Simulation summary

Pd2CuGe4 [R-3m, No. 166] | r2SCAN meta-GGA | plasma energy ħω_p: 6.35 eV | RMS Fermi velocity: 8.81 ×10⁵ m/s | resistivity–mean free path product (ρλ): 11.3 ×10⁻¹⁶ Ω m² | ω_p,min: 5.43 eV | max. plasma freq.: 6.76 eV | ρλ product along the best axis: 10.1 ×10⁻¹⁶ Ω m²